Calculated properties

cubic NiZn₇ (space group Fm3̄m), -1.2% biaxial strain in the (111) plane by DFT-PBEsol => cell volume per atom 13 A^3/atom
tetragonal Hf₄MnCu (space group P4/mmm), -1% uniaxial strain along [100] by PET-OMat-S (machine-learned potential) => cell volume per atom 18 A^3/atom
orthorhombic VPdAu (space group Pmmm), +2% uniaxial strain along [001] by DFT-PBEsol => cell volume per atom 15 A^3/atom
tetragonal ordered Si₀.₃Ge₀.₇ (space group I4̄m2), +0.8% uniaxial strain along [100] by DFT-r2SCAN => cell volume per atom 22 A^3/atom
half-Heusler ErPdBi by PET-OMat-S (machine-learned potential) => cell volume per atom 25 A^3/atom
orthorhombic ordered Ag₂In₀.₅Ga₀.₅ (space group Cmcm), -0.5% biaxial strain in the (100) plane by DFT-HSE06 => cell volume per atom 18 A^3/atom
orthorhombic ordered ZrNBr₀.₂₅Cl₀.₂₅I₀.₅ (space group Ama2) by r2SCAN+D3(BJ) => cell volume per atom 23 A^3/atom
tetragonal BeFeSi (space group I4mm) by r2SCAN0 => cell volume per atom 9 A^3/atom